DFT results

GLLB-SC gives Hf₂ZrO₃N₂ [Cmcm] an electronic band gap (DFT, GLLB-SC) of 5.45 eV. DFT-r2SCAN predicts that the (2-1-16) surface of Ti3ON [R-3] has a vacuum work function of 2.83 eV. DFT-r2SCAN gives Dy3Au3Sb4 [I-43d] a V/N of 24.1 Å³/atom. DFT-r2SCAN predicts that Lu₆Th₂V₅Re₃B₃₂ [Pm] has a compression modulus of 226 GPa. DFT-PBEsol gives V₂BS [P6₃/mmc] a V/N of 11.2 Å³/atom. r2SCAN+U predicts that Ni₃CoO₄ [Pm-3m] has a formation energy from the elements of -1.23 eV/atom. HSEsol predicts that PtSb₂Se₅ [R-3m] has a formation energy from the elements of -0.31 eV/atom. HSE06 with spin-orbit coupling predicts that chalcopyrite BeSiAs₂ [I-42d] has an n-region electron density-of-states mass m_de of 0.92 m_0 and a computed excess of the smallest direct bandgap over the fundamental bandgap of 0.00 eV. DFT-r2SCAN gives Lu₂I₅Cl [F222] a shear elastic modulus of 3 GPa and an elastic modulus of 7 GPa. DFT-r2SCAN gives Al2SnO5 [Cmcm] a compression modulus of 187 GPa. DFT-r2SCAN gives Ba₄SrO₄ [I4/m] a minimum plasma frequency over polarization directions of 1.70 eV, a plasma frequency anisotropy ω_p,mid/ω_p,max along the principal axes of 0.62, a total solar absorptance of a smooth, flat surface of 80 %, a visible light transmission (VLT) at 200 nm film thickness of 10 %, a Q_LSP (−ε′/ε″) at 555 nm of 0.00 and an optical reflectance for 555 nm light of 15 %. optB88-vdW gives GaSbSeS2 [Cmc21] a net magnetic moment μ of 0.00 Bohr magnetons per atom.